Simulation summary

We ran PBEsol on α-quartz silicon dioxide (space group P3$_{2}$21) and found that its relative total energy (Fddd phase taken as zero) is -11.03 meV/atom.
We ran WC on anatase-type stannic oxide (remark: doubtful: it includes the strain energy of another functional's geometry) and found that its relative total energy (Fddd phase taken as zero) is -396.1 meV/atom.
When TiSi2 (space group Fm-3m) is calculated with PBE (remark: doubtful: it includes the strain energy of another functional's geometry), the relative total energy (Fddd phase taken as zero) is 707.0 meV/atom.